Calculated properties

* a-HfO₂-coated a-SiO₂, Si atom (bonded to 4 O at 1.59 to 1.63 Å; 3.3 Å from the defect's centre; 1.4 Å into the amorphous SiO2 from the interface) at Ti on Hf's site (charge -1; spin moment 1 μB; at the interface) in a stack: PBEsol ΔSCF on HSE06 geometries (remark: atoms' shifts narrowly missed their lab check; one small model of the interface; includes a wider rearrangement of the stack; the frozen core made Si's shifts 12% too large in test molecules) initial-state contribution to the Si 2p core-level shift relative to the same atom without the defect -0.13 eV, screening part of the defect-induced Si 2p core-level shift (same atom, with vs. without the defect) -0.01 eV
* oxygen replacing one host atom in the outermost plane of the copper (110) surface, O shifts off the site during geometry optimization: rev-vdW-DF2 (remark: this method missed its lab check on pure metals; metastable, as the impurity lies lower away from the site) substitution energy ΔE_sub (O reservoir: H₂O gas minus H₂, Cu reservoir: solid Cu) 1.19 eV, ΔE_seg (this site minus the equivalent site at 3.7 Å depth) -1.32 eV
* the reaction Al(CH3CH(CH2)CH3)3* + RhF6* → Al(CH3CH(CH2)CH3)3F* + RhF5* on Al/Rh-terminated RhAl(110): harmonic transition-state theory on r2SCAN+rVV10//rev-vdW-DF2 (remark: the same calculation in rev-vdW-DF2 missed its lab check on barriers; no saddle, as the path falls straight to the products; further bonds break past the saddle) log₁₀(k_−1/s⁻¹), reverse step, per site with θ = 1 for each reacting adsorbate, T = 300 °C -23.5
* gas-phase reaction BH2(NEt2) → BH(NEt2) + H: PBE0-D3(BJ) R(B-H_LG) in the reactant, LG = leaving group 1.198 angstrom, total WMBO to the leaving ligand 0.98, inverse compliance constant of the breaking bond 367 N/m, QTAIM charge of the leaving ligand in the reactant -0.64 e, vertical bond dissociation energy, electronic energy only 450 kJ mol⁻¹
* hexagonal Ti in P6₃/mmc, no. 194, under (101̄0)[1̄21̄0] shear, all other stress components relaxed: r2SCAN meta-GGA (remark: not checked against measurements; in r2SCAN the structure is unstable, or nearly so, even before it's strained; sensitive to the electronic smearing; earlier instabilities weren't tested) γ_eng at τ_peak 10.5 %
* OH⁻-mediated Ti–O bond scission in the TiO₂ model cluster TiF₃-OTi(OH)₃ in water, hydrolysis reaction, 3 additional explicit waters, etchant concentration 1 mol/L: r2SCAN-D4/SMD//B3LYP-D4 (remark: this method missed its lab check; includes the metal's uptake of water; the metal may hold too few waters; forms with a further bridge, which can be much lower, were left out) ΔGRC relative to isolated reactants (T = 25 °C) -86.5 kJ mol⁻¹, relative Gibbs free energy of the Ti–O cleavage TS at 25 °C (separated reactants = 0) -43.1 kJ mol⁻¹, ΔGPC relative to isolated reactants (T = 25 °C) -70.4 kJ mol⁻¹
* an N vacancy near the interface of pseudomorphic Al0.5Ga0.5N on GaN(0001), 6.2 Å into the GaN from interface 2, the N face, (000-1), of GaN against Al0.5Ga0.5N, at a site bonded to 4 Ga: HSE06 hybrid DFT (remark: one site in one model) net spin moment of the cell at charge +1 0.00 Bohr magnetons, d(Ga–Ga), shortest across the vacancy in the +1 charge state 3.20 angstrom
* an N dangling bond (backed by two Si) near the interface of SiO2 on Si3N4 (model 2), 2.7 Å into the amorphous Si3N4 from interface 2: r2SCAN meta-GGA (remark: one site in one model; shallow levels aren't counted; the defect moves or rebonds away from this site; probably a metastable form) stable defect charge from VBM to CBM of amorphous Si₃N₄ -1 e
* cubic Ir in Fm3̄m, no. 225, freestanding 0.68 nm (110) film, thickness: 5 atomic layers, top-side adsorbate: ordered O at 9.5 atoms/nm², temperature: 300 K, transport direction: [001]: r2SCAN meta-GGA (remark: not checked against measurements) ballistic-limit G/W (chemical potential shift Δμ = -0.2 eV) 9.03 G₀/nm, ballistic-limit G/W (chemical potential shift Δμ = -0.1 eV) 7.16 G₀/nm, ballistic-limit G/W (chemical potential shift Δμ = +0.1 eV) 7.76 G₀/nm, ballistic-limit G/W (chemical potential shift Δμ = +0.2 eV) 11.0 G₀/nm
* scandium-doped Hf₀.₅Zr₀.₅O₂ in the polar Pca2_1 phase, Sc on 6.25% of cation sites with compensating V_O on 1.56% of O sites, zero external stress, one Hf₁₅Zr₁₅Sc₂O₆₃ SQS supercell, one domain, index 1 for the long axis and 3 for the polar axis, pointing along P relative to fluorite: r2SCAN+rVV10 (remark: not checked against measurements) elastic constant C44 86 GPa, elastic constant C55 86 GPa, elastic constant C66 122 GPa
* gaseous Mo(allyl)(CO)2, name: (allyl)dicarbonylmolybdenum: ωB97X-D3(BJ) (remark: a ground state's spin is unsure) shortest centre–ligand Mo–C bond distance 1.895 angstrom, longest Mo–C distance from the central atom to a ligand 2.255 angstrom, C–Mo–C angle 90 degrees, smallest C-Mo-allyl angle 97 degrees, largest C-Mo-allyl angle 116 degrees
* bare rutile TiO2(110), reaction Ti* + 2 AlCl3(g) → [2 Al in Ti's place, with 2 Cl adsorbed]* + TiCl4(g) at a top Ti atom (originally bonded to 5 O), 1.15 nm² cell: HSE06-D3(BJ)//r2SCAN+rVV10 (remark: not checked against measurements; sensitive to the slab's thickness; the new atom lies far from the old one's site) ΔE_conv -3.36 eV